First-principles data

Within r2SCAN-D4//ωB97X-D3(BJ), the gas-phase silylation SiH(N(CH3)2)3 + SiH4 → CH3N(CH3)Si(N(CH3)2)(SiH3)N(CH3)CH3 + H2 (remark: not checked against measurements) is found to have a reaction enthalpy ΔHr (298 K) of 13.8 kJ mol⁻¹.